First-principles data

ScMg2Au [P4mm] | r²SCAN | Sc-site Vzz: 0.59 ×10²¹ V/m² | η of the EFG at Sc: 0.00 | magnitude of the Sc quadrupole coupling constant: 3.16 MHz | highest ν_NQR(Sc): 0.677 MHz
InAsTe3 [P21/m] | r2SCAN+rVV10 | density of electronic states at εF: 0.024 per eV per atom
BiMgInCl6 [P-31c] | r2SCAN+rVV10 | energy above hull (E_hull): 84 meV per atom | cohesion energy: 3.14 eV/atom | calculated density: 3.49 g/cc | SOC-corrected formation energy: -1.440 eV/atom
tetragonal Mn2NdBaO5 [No. 123] | r2SCAN+U | O 2p orbital occupancy per atom: 5.1 | band center ε_2p − EF of occupied O states: -3.87 eV
tetragonal MgScSi [No. 139] | r²SCAN | number of interstitial electrons per formula unit: 0.33
orthorhombic AlIn2Ir2NiTi3 [No. 38] | r²SCAN | avg. Im ε_inter for λ from 800 to 2500 nm: 32
monoclinic Bi4Sr5Ba [No. 12] | r2SCAN+rVV10 | rigidity modulus: 13.7 GPa | Young's modulus of elasticity: 35.1 GPa | Poisson's ratio ν: 0.28 | calculated density: 5.68 g/cc | bulk modulus: 25.5 GPa | Ranganathan–Ostoja-Starzewski anisotropy index: 1.8
K2TbNpO6 [Fm-3m] | HSE06 (remark: 4f levels left out) | calculated minimum direct band gap: 3.11 eV | calculated Eg (with SOC): 2.75 eV | calculated minimum direct band gap with spin-orbit coupling: 2.75 eV
orthorhombic Au5V [No. 65] | r²SCAN | intraband plasma frequency: 2.35 eV | vF,rms: 3.15 ×10⁵ m/s | product of resistivity and mean free path: 32.2 ×10⁻¹⁶ Ω m² | smallest principal plasma frequency: 2.09 eV | maximum plasma frequency: 2.66 eV | ρλ product along the best axis: 27.2 ×10⁻¹⁶ Ω m²
Ni5CuGa6 [Cmmm] | r²SCAN | ρλ product along the least favorable axis: 9.95 ×10⁻¹⁶ Ω m²
Mg8Au2In [Imm2] | r²SCAN | In-site Vzz: -4.30 ×10²¹ V/m² | η of the EFG at In: 0.22 | magnitude of the In quadrupole coupling constant: 80.3 MHz | highest ν_NQR(In): 13.3 MHz
tetragonal Sn4CuFe [No. 140] | r²SCAN | Fe 3d orbital occupancy per atom: 6.9 | band center ε_3d − EF of occupied Fe states: -2.34 eV | Cu 3d orbital occupancy per atom: 9.8 | band center ε_3d − EF of occupied Cu states: -3.29 eV | Sn 5s orbital occupancy per atom: 1.5 | band center ε_5s − EF of occupied Sn states: -7.19 eV
cubic Tc2VTi [No. 225] | r²SCAN | Ti 3d orbital occupancy per atom: 2.9 | band center ε_3d − EF of occupied Ti states: -2.05 eV | V 3d orbital occupancy per atom: 3.8 | band center ε_3d − EF of occupied V states: -2.06 eV | Tc 4d orbital occupancy per atom: 6.2 | band center ε_4d − EF of occupied Tc states: -2.36 eV
C12H12CdO6 [C2221] | r2SCAN+rVV10 | m*h,a: 1.3 m₀ | effective mass of holes in the c direction: 9.0 m₀
Sr2AlRhO6 [Fm-3m] | r²SCAN | Al 3p orbital occupancy per atom: 0.6 | band center ε_3p − EF of occupied Al states: -4.97 eV | Rh 4d orbital occupancy per atom: 6.7 | band center ε_4d − EF of occupied Rh states: -4.43 eV | O 2p orbital occupancy per atom: 5.1 | band center ε_2p − EF of occupied O states: -3.05 eV
triclinic Cu9Y3Ba6O20 [No. 2] | r²SCAN | density of electronic states at εF: 0.14 per eV per atom
rhombohedral ScBi2YO6 [No. 146] | r²SCAN | Pugh ratio (K/G): 2.20 | longitudinal wave speed cL: 3.81 km/s | vt: 2.03 km/s | average sound speed v_avg: 2.27 km/s | Debye characteristic temperature: 274 K | lower limit of lattice thermal conductivity: 0.72 W/(m·K)
orthorhombic KGeH3 [No. 62] | r2SCAN shifted to the HSE06 gap | refractive index along the a axis at 589 nm: 1.99 | real part of the refractive index for E ∥ b at 589 nm: 2.02 | real part of the refractive index for E ∥ c at 589 nm: 2.00
TlCr3O8 [C2/m] | r2SCAN+SOC | magnetic anisotropy constant K: 0.040 MJ/m³ | MAE: 0.046 meV per magnetic atom
hexagonal Al3Pd2Mg [No. 191] | r²SCAN | spectral width of the indefinite-permittivity range: 0.00 eV | avg. Im ε_inter for λ from 800 to 2500 nm: 51
C48H20Cl4 [P-1] | r2SCAN+rVV10 shifted to the HSE06 gap | refractive index in the long-wavelength limit: 2.20 | high-frequency dielectric constant ε∞: 4.83 | real refractive index (589 nm): 2.54 | long-wavelength refractive-index anisotropy: 0.746 | Δn(589 nm): 1.151 | Abbe number (νd): 2.4
Se2S [C2] | r2SCAN+rVV10 | second-order elastic constant C46: 5.7 GPa
Zr2AuAl2 [P4/mbm] | r²SCAN | reflectivity for light of wavelength 450 nm: 52 % | reflectivity for light of wavelength 550 nm: 50 % | reflectivity for light of wavelength 633 nm: 51 % | reflectivity for light of wavelength 650 nm: 51 %
tetragonal Rh2YLa [No. 123] | r²SCAN | σ_abs/V for a small spherical nanoparticle in water at λ = 400–700 nm: 17 μm²/μm³ | σ_abs/V for a small spherical nanoparticle in water at λ = 700–1350 nm: 6.3 μm²/μm³
Y3Cu2Zn [P4/mmm] | r²SCAN (remark: metallic, and in good metals electrons carry most of the heat) | electronic thermal conductivity LσT at room temperature (Wiedemann–Franz): 21 W/(m·K) | Pugh ratio (K/G): 1.99 | longitudinal wave speed cL: 4.48 km/s | vt: 2.46 km/s | average sound speed v_avg: 2.74 km/s | Debye characteristic temperature: 294 K | lower limit of lattice thermal conductivity: 0.68 W/(m·K)
Pr2MoO6 [I41/acd] | r²SCAN | rigidity modulus: 50.4 GPa | Young's modulus of elasticity: 131 GPa | Poisson's ratio ν: 0.30 | calculated density: 5.97 g/cc | bulk modulus: 109 GPa | Ranganathan–Ostoja-Starzewski anisotropy index: 0.10
triclinic C12H9N3O2S [No. 2] | r2SCAN+rVV10 | nearest-neighbour C–H distance: 1.08 angstrom | nearest-neighbour C–N distance: 1.32 angstrom | minimum N–N interatomic distance: 1.36 angstrom | minimum C–C interatomic distance: 1.37 angstrom | nearest-neighbour O–S distance: 1.43 angstrom
CdSbI [P21/m] | r2SCAN+rVV10 | calculated minimum direct band gap with spin-orbit coupling: 0.54 eV
orthorhombic Ga3AuTi2 [No. 44] | r²SCAN | avg. Im ε_inter for λ from 800 to 2500 nm: 39
orthorhombic SnZr3O [No. 63] | r²SCAN | Zr 4d orbital occupancy per atom: 3.0 | band center ε_4d − EF of occupied Zr states: -2.20 eV | Sn 5s orbital occupancy per atom: 1.3 | band center ε_5s − EF of occupied Sn states: -8.31 eV | Sn 5p orbital occupancy per atom: 3.0 | band center ε_5p − EF of occupied Sn states: -3.10 eV
orthorhombic Pd4FeTi [No. 65] | r²SCAN | calculated band gap Eg: 0.00 eV
triclinic C12H28N4O2P2 [No. 2] | r2SCAN+rVV10 | mean atoms-in-molecules (AIM) basin volume for C: 10.2 Å3 | mean atoms-in-molecules (AIM) basin volume for H: 6.6 Å3 | mean atoms-in-molecules (AIM) basin volume for P: 3.8 Å3 | mean atoms-in-molecules (AIM) basin volume for O: 17.9 Å3 | mean atoms-in-molecules (AIM) basin volume for N: 11.9 Å3